formula  symmetry  case  method  result
ZrGe$_{2}$O$_{6}$  P$\bar{3}$1m  +6.75% shear, axes [11$\bar{2}$0] and [0001]  HSE06  theoretical E$_{g}$ (direct) 5.267 eV
InAl$_{2}$PAs$_{2}$  I$\bar{4}$m2  uniaxial strain ∥ [110]: -3%  HSE06  theoretical E$_{g}$ (direct) 1.985 eV
LuH$_{2}$Cl  R$\bar{3}$m  at the lattice parameters of LuH$_{2}$Br  DD-r2SCANH  theoretical E$_{g}$ (direct) 3.686 eV
Sc2AlN3  P-3m1  -1% biaxial strain in the (0001) plane  HSEsol  theoretical E$_{g}$ (direct) 2.926 eV; strain-induced change in total energy 3.932 meV atom⁻¹; ⟨σ$_{∥}$⟩ (tension positive) -6.080 GPa
K$_{2}$YBiS$_{4}$  P2/m  +2.25% strain along [100], no Poisson relaxation  HISS+SOC  theoretical E$_{g}$ (direct) 2.596 eV; strain-induced change in total energy 3.891 meV atom⁻¹; uniaxial normal stress (compression negative) 2.067 GPa
SrCo$_{2}$P$_{2}$  P3$_{2}$21  -  r2SCAN+rVV10  theoretical E$_{g}$ (direct) 0.363 eV
AlSiCN  P3m1  -  LDA  theoretical E$_{g}$ (direct) 4.355 eV
B$_{4}$P$_{2}$AsSb  Amm2  -  LDA  theoretical E$_{g}$ (direct) 0.812 eV